Calculated properties

Within DFT (r2SCAN), La2Cu4ZnSi3 in P-4m2, #115 is found to have a Drude plasma energy ħΩ_p of 4.51 eV, an rms band velocity at the Fermi level of 5.90 ×10⁵ m/s, a ρλ of 15.0 ×10⁻¹⁶ Ω m², a lowest Drude plasma frequency of 3.84 eV, a plasma frequency along the direction where it is highest of 4.81 eV and a product of resistivity and electron mean free path along the most favourable axis of 13.0 ×10⁻¹⁶ Ω m².